Simulation summary

When HgMg2Se3 (Cmc2_1) is calculated with DFT (r2SCAN), the shear modulus is 16 GPa and the Young's modulus is 43 GPa. When Ga2HfMn6Sn4 (P6/mmm) is calculated with DFT (r2SCAN), the density is 8.05 g/cm³, the energy above competing phases is 20 meV/atom, the cohesive energy is 3.57 eV/atom and the states at Fermi level is 0.49 per eV per atom. We ran DFT (r2SCAN) on the (110) surface of cubic BAs (F-43m) and found that its surface energy is 1.6 J/m². We ran DFT (r2SCAN) on ZrNi5B2 (C2/m) and found that its shear modulus is 71 GPa and its Young's modulus is 191 GPa.